{"compound": "ordered Hf0.25Zr0.75O2", "space_group": "P422", "method": "DFT (PBEsol)", "remark": "doubtful: the cell and its end members may not have kept one structure", "energy of mixing ΔE_mix (reference states: ZrO2 and HfO2, both in space group P4/nbm) [meV atom⁻¹]": 1.074}